Simulation summary

crystal & symmetry & functional & remark & mixing energy relative to As$_2$OS$_2$ and As$_2$OSe$_2$ in the P1 structure [meV atom⁻¹] \\
\hline
As2OSeS & P1 & HSE06+D3(BJ) & doubtful: the cell and its end members may not have kept one structure & 14.76 \\